Calculations on Na$_5$Li$_3$S$_4$ in Pm with PBEsol+D3(BJ) (remark: doubtful: it includes the strain energy of another functional's geometry) yield an energy of mixing from Li2S and Na2S in the Pnma structure of 13.11 meV/atom.